Calculated properties

Compound	Case	Theory	Remark	Result
a-SiO2 slab with 4.1 surface OH per nm²	reaction O-H* + Ru(tmm)(CO)3 → O-Ru(CO)3(tmm·H)* (Ru(tmm)(CO)3 = tricarbonyl(trimethylenemethane)ruthenium) at a full inhibitor layer of phenol (bound by phenol + OH* → C6H5O* + H2O; 4.1 per nm²), less one molecule per cell,, A = 1.45 nm² per cell	r²SCAN+rVV10	not checked against measurements; one patch of a glass that a learned potential made; the slab has a lower form	reaction energy with the products still adsorbed, referenced to the separated reactants 1.14 eV
Mo native oxide, modeled as a-MoO3 with 4.1 OH/nm²	tricarbonyl(trimethylenemethane)ruthenium adsorbed on a full inhibitor layer of butanethiol (bound by BuSH + OH* → C4H9S* + H2O; 4.1 per nm²), A = 1.46 nm² per cell	rev-vdW-DF2//r²SCAN+rVV10	not checked against measurements; one patch of a glass that a learned potential made	E_ads of the molecule (negative = bound) -0.65 eV